{"formula": "MoO2(acac)2/Zn(C2H5)2 thermal ALD process for Mo on Mo(110)", "case": "doses: 10 Pa for 2 s then 100 Pa for 10 s, with 5 s purges, acac: acetylacetonate", "xc": "a mean-field microkinetic model on r²SCAN+rVV10//rev-vdW-DF2 (worse than guessing on published processes)", "remark": "this model missed its lab check; the model has no sink for the precursor's carbon, so any that stays limits growth; the cycles deposit an excess of the co-reactant's metal, with solid C favoured", "net Mo growth per cycle (100 °C) [atoms/nm²]": 0.00}